Compound, Space group, Case, Theory, Remark, Result
triclinic C2H4CdN8O2, "P-1, #2", "nitrogen-site vacancy (V_N), site 2i at 0.24 0.89 1.0", r2SCAN+rVV10 with HSE06 band edges, -, "zero-phonon line for hole capture in charge state -1 3.02 eV; d_FC (hole capture, initial charge state -1) 0.62 eV; average phonon energy ⟨ħω⟩ for hole trapping at a defect of charge -1 119 meV; classical hole capture barrier (q = -1) 2.31 eV; PL band maximum ħω_max for radiative capture of a VBM hole in charge state -1 2.40 eV; PL band width W(300 K) for hole capture by the -1 state 0.65 eV"
X2-Lu2SiO5, "C2/c, #15", substitutional arsenic on the silicon site (As_Si), r2SCAN with HSE06 band edges, -, "zero-phonon line for hole capture in charge state -1 3.58 eV; d_FC (hole capture, initial charge state -1) 1.49 eV; average phonon energy ⟨ħω⟩ for hole trapping at a defect of charge -1 47 meV; lower limit of the Huang-Rhys parameter for hole capture at q = -1 31.4; classical hole capture barrier (q = -1) 0.73 eV; PL band maximum ħω_max for radiative capture of a VBM hole in charge state -1 2.08 eV"
triclinic Pr5Si2O8(SeO3)3F, "P-1, #2", "substitutional zirconium on the praseodymium site (Zr_Pr), site 2i at 0.35 0.47 0.26", r2SCAN with HSE06 band edges, -, "zero-phonon line for hole capture in charge state -1 3.16 eV; d_FC (hole capture, initial charge state -1) 1.07 eV; average phonon energy ⟨ħω⟩ for hole trapping at a defect of charge -1 53 meV; classical hole capture barrier (q = -1) 1.01 eV; PL band maximum ħω_max for radiative capture of a VBM hole in charge state -1 2.09 eV; PL band width W(300 K) for hole capture by the -1 state 0.64 eV"
defect chalcopyrite CdAl2Te4, -, substitutional indium on the cadmium site (In_Cd), r2SCAN+rVV10 with HSE06 band edges, -, "zero-phonon line for hole capture in charge state 0 1.85 eV; d_FC (hole capture, initial charge state 0) 0.36 eV; average phonon energy ⟨ħω⟩ for hole trapping at a defect of charge 0 20 meV; lower limit of the Huang-Rhys parameter for hole capture at q = 0 17.8; classical hole capture barrier (q = 0) 1.57 eV; PL band maximum ħω_max for radiative capture of a VBM hole in charge state 0 1.50 eV"
rhombohedral ZnPdF6, "R-3, #148", substitutional lithium on the zinc site (Li_Zn), r2SCAN with HSE06 band edges, further charges may be stable, zero-phonon line (ZPL) for electron capture at q = 0 2.75 eV; Franck–Condon shift for electron capture at charge 0 0.62 eV; mean energy of the phonons coupled to electron capture by a center of charge 0 56 meV; lower limit on the Huang–Rhys factor for electron capture by a center of charge 0 11.0; classical electron capture barrier for charge state 0 1.83 eV; PL peak position for radiative electron capture by the 0 charge state 2.13 eV
orthorhombic AgZnPS4, "Pna21, #33", substitutional cobalt on the zinc site (Co_Zn), r2SCAN with HSE06 band edges, further charges may be stable, "zero-phonon line for hole capture in charge state -1 2.11 eV; d_FC (hole capture, initial charge state -1) 0.25 eV; average phonon energy ⟨ħω⟩ for hole trapping at a defect of charge -1 35 meV; lower limit of the Huang-Rhys parameter for hole capture at q = -1 7.3; classical hole capture barrier (q = -1) 3.44 eV; PL band maximum ħω_max for radiative capture of a VBM hole in charge state -1 1.86 eV"
columbite-type MgV2O6, Pbcn, Mo on V's site, r2SCAN with HSE06 band edges, further charges may be stable, "zero-phonon line for hole capture in charge state 0 2.64 eV; d_FC (hole capture, initial charge state 0) 0.85 eV; average phonon energy ⟨ħω⟩ for hole trapping at a defect of charge 0 82 meV; lower limit of the Huang-Rhys parameter for hole capture at q = 0 10.3; classical hole capture barrier (q = 0) 0.94 eV; PL band maximum ħω_max for radiative capture of a VBM hole in charge state 0 1.79 eV"
chalcopyrite-ordered GaSb0.5As0.5, -, arsenic-site vacancy (V_As), r2SCAN+rVV10 with HSE06 band edges, -, zero-phonon line (ZPL) for electron capture at q = +1 0.58 eV; Franck–Condon shift for electron capture at charge +1 0.50 eV; mean energy of the phonons coupled to electron capture by a center of charge +1 10 meV; lower limit on the Huang–Rhys factor for electron capture by a center of charge +1 48.5; classical electron capture barrier for charge state +1 0.00 eV